First-principles data

Crystal & Space group & Method & Result \\
\hline
MnCuZn4 & P4/mmm, #123 & r2SCAN & Cu NQCC (absolute value) 8.81 MHz; maximum copper nuclear quadrupole resonance (NQR) frequency 4.41 MHz \\
Nb6PtCu & Pm-3, #200 & r2SCAN & PDOS(EF) of niobium 4d orbitals per eV per atom of Nb 1.33; PDOS(EF) of platinum 5d orbitals per eV per atom of Pt 0.46; PDOS(EF) of copper 3d orbitals per eV per atom of Cu 0.27 \\
TlCeNiSe3 & P21/m, #11 & r2SCAN+rVV10 & E_form -1.1 eV per atom \\
LaPtCuGa2 & P4/nmm, #129 & r2SCAN & Im ε_inter at ħω = 3 eV 7.5; Im ε_inter at ħω = 5 eV 7.3 \\